Simulation summary

compound & space group & system & method & remark & result \\
\hline
Si$_{2}$Se & Cmcm & As-for-Se substitution & r²SCAN+rVV10 with HSE06 band edges & - & unpaired-spin count for q = 0 1; unpaired-spin count for q = -1 0.00 \\
Sr$_{3}$Si$_{2}$As$_{4}$ & C2/c & C-for-As substitution, site (0.25, 0.2, 0.28), multiplicity 8, Wyckoff letter f & r²SCAN+rVV10 with HSE06 band edges & further charges may be stable & unpaired-spin count for q = 0 1; unpaired-spin count for q = -1 0.00 \\
orthorhombic Ca$_{2}$Si & - & N-for-Si substitution & r²SCAN with HSE06 band edges & - & unpaired-spin count for q = +1 0.00; unpaired-spin count for q = 0 1 \\
cristobalite-like BPO$_{4}$ & - & interstitial O & r²SCAN with HSE06 band edges & further charges may be stable & unpaired-spin count for q = +1 1; unpaired-spin count for q = 0 0.00; unpaired-spin count for q = -1 1; unpaired-spin count for q = -2 0.00 \\
CdS & P6$_{3}$mc & N-for-S substitution, 2b site (1/3, 2/3, 0.44) & r²SCAN+rVV10 with HSE06 band edges & - & unpaired-spin count for q = +3 2; unpaired-spin count for q = +2 1; unpaired-spin count for q = +1 0.00; unpaired-spin count for q = 0 1; unpaired-spin count for q = -1 0.00 \\
W2O3(PO4)2 & Pnma & interstitial W & r²SCAN with HSE06 band edges & further charges may be stable & unpaired-spin count for q = +6 0.00; unpaired-spin count for q = +5 1; unpaired-spin count for q = +4 2; unpaired-spin count for q = +3 3; unpaired-spin count for q = +2 2 \\
TlAlGeS$_{3}$ & P2$_{1}$/m & S vacancy, atomic position 2e: 0.64, 0.25, 0.4 & r²SCAN with HSE06 band edges & further charges may be stable & unpaired-spin count for q = +1 1; unpaired-spin count for q = 0 0.00 \\
Sr$_{3}$BN$_{3}$ & P4/mmm & Li-for-Sr substitution, 2h site at (0.5, 0.5, 0.29) & r²SCAN with HSE06 band edges & further charges may be stable & unpaired-spin count for q = 0 1; unpaired-spin count for q = -1 0.00 \\
Ba$_{3}$Ti$_{2}$O$_{7}$ & Fmm2 & Ba vacancy, 8c position, (x, y, z) = (0, 0.18, 0.0) & r²SCAN with HSE06 band edges & further charges may be stable & unpaired-spin count for q = 0 0.00; unpaired-spin count for q = -1 1; unpaired-spin count for q = -2 0.00 \\
Cu$_{2}$CdGeSe$_{2}$S$_{2}$ & Fmm2 & Ni-for-Cu substitution & r²SCAN with HSE06 band edges & - & unpaired-spin count for q = +1 2; unpaired-spin count for q = 0 1 \\
V$_{2}$O$_{5}$ & Cc & interstitial H atom & r²SCAN with HSE06 band edges & further charges may be stable & unpaired-spin count for q = +1 0.00; unpaired-spin count for q = 0 1 \\
Mg$_{3}$V$_{2}$O$_{8}$ & R$\bar{3}$m & N-for-O substitution, 18h site at (0.15, 0.85, 0.58) & r²SCAN with HSE06 band edges & - & unpaired-spin count for q = +3 0.00; unpaired-spin count for q = +2 1; unpaired-spin count for q = +1 0.00; unpaired-spin count for q = 0 1; unpaired-spin count for q = -1 0.00 \\
GeS$_{2}$ & P4$_{2}$/nmc & Cl-for-S substitution & r²SCAN+rVV10 with HSE06 band edges & - & unpaired-spin count for q = +1 0.00; unpaired-spin count for q = 0 1; unpaired-spin count for q = -1 0.00 \\
La6MoO12 & R-3 & O vacancy, site 18f at 0.04 0.18 0.89 & r²SCAN with HSE06 band edges & further charges may be stable & unpaired-spin count for q = +2 0.00; unpaired-spin count for q = +1 1 \\
K$_{3}$AlP$_{2}$ & P$\bar{1}$ & antisite Al on the P sublattice, Wyckoff position 2i (0.5, 0.83, 0.32) & r²SCAN+rVV10 with HSE06 band edges & - & unpaired-spin count for q = +1 1; unpaired-spin count for q = 0 2; unpaired-spin count for q = -1 1 \\
HfZrO$_{4}$ & Cmmm & Cr-for-Zr substitution & r²SCAN with HSE06 band edges & - & unpaired-spin count for q = +2 0.00; unpaired-spin count for q = +1 1; unpaired-spin count for q = 0 2; unpaired-spin count for q = -1 3; unpaired-spin count for q = -2 4 \\
Ba$_{2}$SrTeO$_{6}$ & R$\bar{3}$ & Sb-for-Te substitution & r²SCAN with HSE06 band edges & - & unpaired-spin count for q = +1 0.00; unpaired-spin count for q = 0 1; unpaired-spin count for q = -1 0.00 \\
Zn$_{2}$SnSe$_{4}$ & I$\bar{4}$ & antisite Sn on the Zn sublattice, 2c position, (x, y, z) = (0, 0.5, 0.25) & r²SCAN+rVV10 with HSE06 band edges & - & unpaired-spin count for q = +2 0.00; unpaired-spin count for q = +1 1; unpaired-spin count for q = 0 0.00 \\
Ga$_{2}$S$_{3}$ & Imm2 & F-for-S substitution, 2a (0, 0, 0.24) & r²SCAN with HSE06 band edges & - & unpaired-spin count for q = +1 0.00; unpaired-spin count for q = 0 1; unpaired-spin count for q = -1 0.00; unpaired-spin count for q = -3 0.00 \\
B-Nb$_{2}$O$_{5}$ & C2/c & W-for-Nb substitution & r²SCAN with HSE06 band edges & further charges may be stable & unpaired-spin count for q = +1 0.00; unpaired-spin count for q = 0 1 \\
trigonal K$_{2}$GeF$_{6}$ & - & Sb-for-Ge substitution & r²SCAN with HSE06 band edges & - & unpaired-spin count for q = +1 0.00; unpaired-spin count for q = 0 1; unpaired-spin count for q = -1 0.00 \\
Zr(PO4)F & C2/c & F vacancy & r²SCAN with HSE06 band edges & further charges may be stable & unpaired-spin count for q = +1 0.00; unpaired-spin count for q = 0 1; unpaired-spin count for q = -1 0.00 \\
Li$_{6}$Ho(BO$_{3}$)$_{3}$ & P2$_{1}$/c & Mg-for-Li substitution, atomic position 4e: 0.22, 0.21, 0.87 & r²SCAN with HSE06 band edges & - & unpaired-spin count for q = +1 0.00; unpaired-spin count for q = 0 1; unpaired-spin count for q = -1 0.00 \\
La$_{2}$O$_{2}$Te & I4/mmm & interstitial La & r²SCAN with HSE06 band edges & further charges may be stable & unpaired-spin count for q = +3 0.00; unpaired-spin count for q = +2 1 \\
Al$_{2}$SbAs & I$\bar{4}$2d & antisite Sb on the Al sublattice & r²SCAN+rVV10 with HSE06 band edges & - & unpaired-spin count for q = +2 0.00; unpaired-spin count for q = +1 1; unpaired-spin count for q = 0 0.00; unpaired-spin count for q = -1 1 \\
rock-salt LaP & Fm$\bar{3}$m & P vacancy & r²SCAN+rVV10 with HSE06 band edges & further charges may be stable; Its formation energy is below zero at every Fermi level, so either the crystal takes up this defect in bulk, or a competing phase that would limit it isn't listed & unpaired-spin count for q = +3 0.00; unpaired-spin count for q = +2 1 \\
dolomite-type BaTi(BO$_{3}$)$_{2}$ & - & interstitial H atom & r²SCAN with HSE06 band edges & The perfect crystal gains by a distortion that a defect or a carrier set off in another calculation, so it is probably unstable at 0 K, and these numbers are for the undistorted form & unpaired-spin count for q = +1 0.00; unpaired-spin count for q = 0 1; unpaired-spin count for q = -1 0.00 \\
YInF6 & Fm-3m & S on F's site & r²SCAN with HSE06 band edges & further charges may be stable & unpaired-spin count for q = +3 0.00; unpaired-spin count for q = +2 1; unpaired-spin count for q = +1 0.00; unpaired-spin count for q = 0 1; unpaired-spin count for q = -1 0.00 \\
wollastonite (CaSiO3) & P-1 & N on O's site, site 2i at 0.27 0.32 0.28 & r²SCAN with HSE06 band edges & - & unpaired-spin count for q = +2 1; unpaired-spin count for q = 0 1; unpaired-spin count for q = -1 0.00 \\
SrCa$_{2}$O$_{3}$ & P$\bar{3}$m1 & O vacancy, Wyckoff position 1b at (0, 0, 0.5) & r²SCAN with HSE06 band edges & further charges may be stable & unpaired-spin count for q = +2 0.00; unpaired-spin count for q = +1 1; unpaired-spin count for q = 0 0.00 \\
InAl3As4 & P-43m & As on In's site & r²SCAN with HSE06 band edges & - & unpaired-spin count for q = +2 0.00; unpaired-spin count for q = +1 1; unpaired-spin count for q = 0 0.00; unpaired-spin count for q = -1 1 \\
ZnTa$_{2}$O$_{6}$ & Pbcn & N-for-O substitution, Wyckoff 8d, x = 0.24, y = 0.21, z = 0.07 & r²SCAN with HSE06 band edges & - & unpaired-spin count for q = +1 2; unpaired-spin count for q = 0 1; unpaired-spin count for q = -1 0.00 \\